Computed values

Bi₂CoHf₄ (C2/c), substitutional ruthenium impurity at the cobalt site (Ru_{Co}), 1 in 4 by r2SCAN → substitution energy -0.53 eV